DFT results

At the DFT-PBEsol level, SnSiO₄ (space group R-3m, rhombohedral) (remark: doubtful: it includes the strain energy of another functional's geometry) shows an enthalpy of formation of -1.79 eV atom⁻¹.
At the DFT-r2SCAN level, TiGeSiO6 (space group P2) (-2% biaxial strain in the (001) plane) shows an energy difference ΔE with respect to the unstrained lattice of 5.956 meV atom⁻¹ and a direction-averaged in-plane stress σ_ip (positive for tension) of -2.725 GPa.
At the DFT-PBEsol level, Sn₄Ge₉Si₃ (space group P3m1, trigonal) shows an a of 4.111 angstrom, a c lattice constant of 27.31 angstrom, a crystallographic density D_x of 5.039 g cm⁻³ and a mean nearest-neighbour (NN) spacing of 2.494 angstrom.
At the DFT-PBEsol level, K2ZnC2O6 (space group R-3m) (remark: without LO-TO splitting) shows a top zone-centre optical mode of 1401 1/cm.
At the DFT-PBEsol level, Ni (nickel) (space group Fm-3m, cubic) shows a bulk modulus K of 225 GPa. Experimentally, it has a bulk modulus of 176 GPa (fcc, commercial purity).
At the DFT-PBEsol level, an atomically thin sheet of Hf₃S₄Se₂ shows a calculated E_g (direct) of 0.905 eV.
At the r2SCAN+D3(BJ) level, AlNbAs₂Cl₂ (space group P2/m, monoclinic) (under an applied pressure of 2 GPa) shows a longest Al bond length in the first coordination shell of 2.577 angstrom and a change in cell volume of -5.083 %.
At the PET-OMAD-S+D3(BJ) (machine-learned potential) level, LiPSe₂ (space group Cc, monoclinic) shows a bulk modulus K of 37 GPa.
According to PBE+U, Na2CoRe2O8 (space group P-1) has an average volume per atom of 12.8 Å^3/atom.
At the MACE-MPA-0 (machine-learned potential) level, CoPt₂Si₆ (space group Immm, orthorhombic) shows a lowest ω_opt(Γ) (< 0 if imaginary) of 63.72 1/cm.
According to PW91, CoGa₃ (space group P4₂/mnm, tetragonal) (ε_[100] = +2%, uniaxial) has a DOS near E_F (about ±0.4 eV) of 0.403 states/eV per atom.
According to BLYP, SnWO₅ (space group I4mm, tetragonal) (under an applied pressure of 9 GPa) has a calculated bandgap of 1.59 eV.
According to DFT (LDA), cubic perovskite AgMgF₃ has a calculated bandgap of 1.82 eV.
At the DFT-PBEsol level, InGaPSb (space group P3m1, trigonal) (+2.4% isotropic strain within the (0001) plane) shows an energy difference ΔE with respect to the unstrained lattice of 11.90 meV atom⁻¹ and a direction-averaged in-plane stress σ_ip (positive for tension) of 2.893 GPa.
At the HSE03 level, 2H-aluminum nitride (ε_[0001] = +1%, uniaxial) shows a calculated bandgap of 5.29 eV. When unstrained AlN (adamantine, P63mc) is measured, the band gap is 6.2 eV (300 K).
According to revPBE+D3(BJ), cubic lanthanum aluminate (space group Pm-3m, cubic) (-2% isotropic strain within the (001) plane) has a lowest ω_opt(Γ) (< 0 if imaginary) of 177.1 1/cm.